Q: What does r2SCAN+U give for LaNiO2(O2) (P-1)?
A: The frequency of the highest optical mode at q = 0 neglecting LO–TO splitting is 877 1/cm, the strength of the most intense infrared absorption line normalised to the summed strength of all lines is 39 %, the maximum IR mode intensity is 1336 km/mol per formula unit, the total integrated infrared absorption intensity per unit volume is 44.39 km/mol per Å³ and the wavenumber of the most intense infrared absorption band is 603 1/cm.